Computed values

wurtzite gallium nitride (space group #186), Os substitutional on Ga, charge 0, spin 1/2, about Cs symmetry, nucleus: Ga with 4 N at 1.95 to 1.96 Å, 3.21 Å from the atom with the most spin
functional: DFT-HSE06
remark: the isotropic part lacks core polarization
isotropic hyperfine parameter a(⁶⁹Ga): 74.9 MHz
axial hyperfine coupling constant b of ⁶⁹Ga (with A∥ = a + 2b): 2.73 MHz

β-gallium(III) oxide, O–Sn complex (O_i–Sn_Ga), charge 0, spin 1/2, on the Ga site with 6 O at a mean 2.00 Å, about C1 symmetry, nucleus: Ga with 6 O at 1.86 to 2.20 Å, 3.37 Å from the atom with the most spin
functional: r²SCAN on HSE06 geometries
remark: this charge is never the stable one; the isotropic part lacks core polarization; in a test radical the isotropic part was over 25% off the all-electron value
isotropic hyperfine parameter a(⁶⁹Ga): -31.6 MHz
axial hyperfine coupling constant b of ⁶⁹Ga (with A∥ = a + 2b): 0.61 MHz

zinc blende gallium arsenide (space group #216), H–S complex (H_i–S_As), charge +1, spin 1/2, about C3v symmetry, nucleus: Ga with 4 As at 2.44 to 2.45 Å, 5.86 Å from the atom with the most spin, mean of 3 alike
functional: PBEsol on HSE06 geometries
remark: this charge is never the stable one; the isotropic part lacks core polarization
isotropic hyperfine parameter a(⁶⁹Ga): 27.4 MHz
axial hyperfine coupling constant b of ⁶⁹Ga (with A∥ = a + 2b): 1.35 MHz